DFT results

(100)-oriented orthorhombic Hf$_{0.5}$Zr$_{0.5}$O$_2$ on amorphous SiO$_2$, Zr atom (bonded to 7 O at 2.05 to 2.45 Å; 2.4 Å from the defect's centre; 4.2 Å into the orthorhombic Hf0.5Zr0.5O2 from the interface) at an O vacancy (charge +2; 3.0 Å into the orthorhombic Hf0.5Zr0.5O2 from the interface) in a stack by PBEsol ΔSCF on HSE06 geometries (remark: atoms' shifts narrowly missed their lab check; one small model of the interface; the alloy is an ordered stand-in) → Zr 3d BE shift vs. the same atom without the defect 0.31 eV, initial-state contribution to the Zr 3d core-level shift relative to the same atom without the defect 0.38 eV, contribution of final-state screening to the zirconium 3d XPS shift compared with the same atom without the defect -0.07 eV
AlN, B–Zr complex ($\mathrm{B_{Al}}$–$\mathrm{Zr_{Al}}$), charge +1, atom: Zr with 5 N at 2.03 to 2.86 Å, part of the defect by r2SCAN ΔSCF (remark: such values missed their lab check, which had only other elements) → ΔE$_B$(Zr 3d) relative to Zr_Al (q = +1) -0.02 eV, initial-state contribution to the Zr 3d core-level shift relative to substitutional Zr on the Al site in charge state +1 0.02 eV, final-state relaxation contribution to the Zr 3d BE shift (reference: Zr on the Al sublattice at charge +1) -0.04 eV
TiN(001)/m-ZrO$_2$(010)/TiN(001) (+5.5 O/nm²), Zr atom (bonded to 6 O at 2.07 to 2.33 Å and 1 N at 2.35 Å; bonded to the added N; 3.0 Å into the monoclinic ZrO2(010) from the electrode's outer plane) at N on O's site (0.7 Å outside the electrode's outer plane) in a stack by LAK ΔSCF on r2SCAN geometries (remark: atoms' shifts narrowly missed their lab check; one small model of the interface; includes a wider rearrangement of the stack; atoms move off their sites; without the defect, a final state screened by an electron from the metal, up to 1 eV under the poorly screened one; a final state screened by an electron from the metal, up to 1 eV under the poorly screened one) → Zr 3d BE shift vs. the same atom without the defect 0.07 eV
bilayer of a-ZrO$_2$ on top of a-Al$_2$O$_3$, Zr atom (bonded to 5 O at 1.98 to 2.14 Å; 2.2 Å from the defect's centre; 1.0 Å into the amorphous ZrO2 from the interface) at an O vacancy (charge +2; 0.1 Å into the amorphous Al2O3 from the interface) in a stack by PBEsol ΔSCF on HSE06 geometries (remark: atoms' shifts narrowly missed their lab check; one small model of the interface; includes a wider rearrangement of the stack; atoms move off their sites; the defect has rebonded away from its first site) → Zr 3d binding energy shift relative to the average inside the defect-free amorphous ZrO$_2$ 0.51 eV, zirconium 3d chemical shift excluding final-state screening, referred to the average photoemission line inside the amorphous ZrO$_2$ film without the defect 0.35 eV, Zr 3d CLS, screening part (ref. mean line inside defect-free a-ZrO$_2$) 0.16 eV